Computed values

WC run on ordered RuGe0.5Si0.5 (#123) finished: DOS near E_F (about ±0.2 eV) = 0.172 states/eV per atom, mean Fermi velocity ⟨v_F⟩ = 8.039 10⁵ m/s